At the DFT-PBEsol level, vanadium substituting for molybdenum in Ta2MoPd in P4/mmm (on 1 of 8 sublattice sites) shows a substitution energy E_sub of 0.28 eV.
At the TM level, a (001) film of Hf2CoNi6 (about 12 Å thick (on the ordered crystal's own axes), with Pt for the outermost Ni) shows a net magnetization of 0.20 Bohr magnetons per atom.
According to DFT-HSE06, InGa4Al3P8 in P-4m2 has a theoretical largest energy gap near the Fermi level of 2.136 eV and a theoretical energy gap between occupied and unoccupied states of 2.136 eV.
At the r2SCAN+D3(BJ) level, Ti2SeS5 in Pm shows an average electron effective mass of 0.82 m_0.
According to DFT-r2SCAN, a neutral missing lanthanum atom (next to 9 Te) in La4BiTe7 in P-4m2 (24-site supercell, all Δμ = 0 relative to the elemental phases) has a defect formation enthalpy ΔH_f of 6.13 eV.
At the MGGAC level, the (0001) facet of Cu3Al in P63/mmc (8.4 Å thick layer) (remark: doubtful) shows an electronic density of states near the Fermi level (within about 0.2 eV) of 0.358 states/eV per atom.
At the DFT-r2SCAN level, the (100) facet of CsNaHgTe2 in I-4m2 (11.9 Å thick layer) shows an E_vac − E_VBM of 4.30 eV.
According to DFT-r2SCAN, a neutral Al-on-Mn antisite (next to 6 Al, 2 Ga and 4 Mn) in Mn4GaAl3 in Pmmm (32-atom cell) has a mean outward relaxation of the nearest neighbours around the defect of 0.021 angstrom and a largest host-atom relaxation distance of 0.067 angstrom.
According to rVV10, a sheet of TiMo2S6 in Cm (2 layers thick) has a work function of 6.17 eV.
According to DFT-HSE06, a neutral missing tin atom (site 1 of 2) in MgZnSn3O8 in Cm (26-site supercell, all Δμ = 0 relative to the elemental phases) has a defect formation enthalpy ΔH_f of 10.60 eV.
At the rev-vdW-DF2 level, CdGeBr4 in C2/m shows a ΔE_f of -0.94 eV/atom.
According to PBEsol+D3(BJ), tellurium substituting for phosphorus in RbZnP in P-6m2 (on 1 of 12 sublattice sites) (remark: doubtful: it includes the strain energy of another functional's geometry) has a substitution energy E_sub of 0.39 eV.
At the DFT-HSE06 level, a neutral S vacancy in RbAuCdS2 in Pcca (40-atom cell) shows a mean outward relaxation of the nearest neighbours around the defect of -0.241 angstrom and a largest host-atom relaxation distance of 0.469 angstrom.
According to DFT (LDA), the (11-20) surface of V2AlC in R3m (8.6 Å film) has an electronic density of states near the Fermi level (within about 0.2 eV) of 0.712 states/eV per atom.
According to HSE06+D3(BJ), a neutral missing platinum atom (next to 6 Se) in Hf2Pt2S3Se5 in P3m1 (calculated in a cell of 48 atoms) has a theoretical largest energy gap near the Fermi level of 0.485 eV and a theoretical energy gap between occupied and unoccupied states of 0.485 eV.
At the BEEF-vdW level, the (311) facet of L12 Ni3Ge in Pm-3m (5.3 Å thick layer) shows an electronic density of states near the Fermi level (within about 0.2 eV) of 1.022 states/eV per atom.
At the DFT-PBEsol level, a neutral missing hafnium atom (next to 3 C and 3 N) in HfZrCN in P3m1 (calculated in a cell of 32 atoms) shows an electronic density of states near the Fermi level (within about 0.4 eV) of 0.332 states/eV per atom.
According to HSEsol, the (110) facet of Y3ScAl4 in P4/mmm (12.4 Å thick layer) (remark: doubtful: it includes the strain energy of another functional's geometry) has a surface energy γ of 1.30 J m-2.
According to SevenNet-0 (machine-learned potential), a neutral missing boron atom in Al3BP2As2 in R3m (32-site supercell, all Δμ = 0 relative to the elemental phases) has a defect formation enthalpy ΔH_f of -0.23 eV.
At the MACE-MPA-0 (machine-learned potential) level, YWN3 in Ama2 shows a V/N of 15.1 Å3/atom.
At the DFT-PBEsol level, CrCo7Rh in Imm2 (remark: doubtful) shows a net magnetization of 0.82 Bohr magnetons per atom.
At the BLYP+D3(BJ) level, the (100) facet of Mg3Hg2Se5 in I-4m2 (8.5 Å thick layer) shows an E_vac − E_VBM of 5.39 eV.
According to DFT-r2SCAN, the (11-20) facet of Mn2Rh3Sb in P-3m1 (8.7 Å thick layer) has a net magnetization of 1.59 Bohr magnetons per atom.
At the DFT-HSE06 level, the (100) surface of RhSnTe in P21/c (11.8 Å film) (remark: doubtful: it includes the strain energy of another functional's geometry) shows a surface energy γ of 0.72 J m-2.